DFT-PBEsol run on RuAl (space group #221), step along [011] on the Al-terminated (100) surface, unreconstructed, one layer high, from the vicinal (6 -1 1) surface with terraces 12.6 Å wide, third lowest-energy edge termination in PBEsol at midway chemical potentials, whose least coordinated atom is Al with 7 neighbours, with 1 fewer Al atom per period than the crystal and its terraces would have (remark: the same calculation in r2SCAN+rVV10 missed its lab check) finished: step-edge formation energy per repeat (Δμ at the centre of the window between the elemental limits) = 2303 meV, ledge energy per unit length at the centre of the chemical potential window set by the pure elements = 546.9 meV/Å, step energy per repeat unit under Ru-rich conditions (Δμ_Ru = 0 relative to elemental Ru) = 1689 meV, step energy per repeat unit under Al-rich conditions (Δμ_Al = 0 relative to elemental Al) = 2917 meV